{"compound": "InLiO", "space_group": "P4/mmm", "system": "(110) surface, 6.4 Å film", "method": "PBEsol", "work function φ [eV]": 3.91}
{"compound": "LaRu2P2", "space_group": "I4/mmm", "system": "(101) surface, 7.5 Å film", "method": "PBE+rVV10L", "work function φ [eV]": 4.69}
{"compound": "NbVC2", "space_group": "P-6m2", "system": "(11-20) slab, film thickness 8.8 Å", "method": "PBEsol", "work function φ [eV]": 3.74}
{"compound": "TiGeSi", "space_group": "C2/c", "system": "(001) surface, 4.3 Å film", "method": "PBEsol", "work function φ [eV]": 3.96}